Calculated properties

With r2SCAN+rVV10 shifted to the HSE06 gap, we obtain for K₃Au₃As₂ (#166) a n∞ of 3.04, an ε∞ of 9.24, an optical constant n at 589 nm of 4.02, a static electronic birefringence of 0.329, a birefringence at a wavelength of 589 nm of 0.978 and a direct-transition absorption onset at α = 1 × 10⁴ cm⁻¹ of 1.41 eV.
Calculations on LaYAs₂ (#123) with r2SCAN+rVV10 yield a mean net atomic charge of La from Bader analysis of 1.65 e, a mean net atomic charge of Y from Bader analysis of 1.84 e and a mean net atomic charge of As from Bader analysis of -1.75 e.